Calculated properties

BiSbTe2Tl (R-3m, rhombohedral); r2SCAN+rVV10; energy of formation: -0.22 eV per atom
LuTeF (P63/mmc); r2SCAN+rVV10; energy of formation: -2.73 eV per atom
KSi2N3 (C2/c); DFT (r2SCAN); energy of formation: -1.13 eV per atom
BiLaNi2O6 (P2_1/m, monoclinic); r2SCAN+U; energy of formation: -1.81 eV per atom
Ge2Na7O10Sb (C2/m, monoclinic); DFT (r2SCAN); energy of formation: -1.82 eV per atom
Tl2PbSnS4 (P21212); r2SCAN+rVV10; energy of formation: -0.53 eV per atom
LiVOF (P4/mmm); DFT (r2SCAN); energy of formation: -2.54 eV per atom
Pt3Si2S6 (R-3m); r2SCAN+rVV10; energy of formation: -0.42 eV per atom
BeTiF4 (I41/a); r2SCAN+U; energy of formation: -3.36 eV per atom
O6Pb2TeZn (R3, rhombohedral); r2SCANh; energy of formation: -1.29 eV per atom
TiVSe2I2 (Imm2); r2SCAN+rVV10; energy of formation: -1.06 eV per atom
MnO6SrTc2 (Pmn2_1, orthorhombic); r2SCAN+U; energy of formation: -2.15 eV per atom
Bi2MgNi (Cmcm, orthorhombic); DFT (r2SCAN); energy of formation: 0.07 eV per atom
B2HoIr2 (Fddd, orthorhombic); DFT (PBE); energy of formation: -0.73 eV per atom
F8HgPb (C2/m, monoclinic); DFT (r2SCAN); energy of formation: -1.52 eV per atom
Ni2S5Se (P2_1, monoclinic); DFT (PBE); energy of formation: -0.19 eV per atom
SbBrCl2F6 (P-1); r2SCAN+D4; energy of formation: -1.67 eV per atom
K2PdPo2 (Immm); DFT (r2SCAN); energy of formation: -0.78 eV per atom
AgBaF4 (I4/mcm, tetragonal); r2SCAN+rVV10; energy of formation: -2.78 eV per atom
beryllium phosphide (P-4m2, tetragonal); r2SCAN+rVV10; energy of formation: -0.32 eV per atom
AlB4H16Li (I-4, tetragonal); r2SCAN+rVV10; energy of formation: -0.18 eV per atom
Pd5In3 (Pbam); DFT (r2SCAN); energy of formation: -0.58 eV per atom
VBr3 (P63/mcm); r2SCAN+U; energy of formation: -1.03 eV per atom [expt.: VBr3 (R-3): formation enthalpy -433.5 kJ/mol (298 K)]
Mn2CdP2 (P-3m1); DFT (r2SCAN); energy of formation: -0.37 eV per atom